DFT results

Mo3Zn (space group Pm-3n, cubic)
functional: anisotropic Eliashberg theory in PBEsol
anisotropic Eliashberg Tc: 6.1 K

Cs2NaScH6 (space group Fm-3m, cubic)
functional: HSE06
calculated Eg: 4.2 eV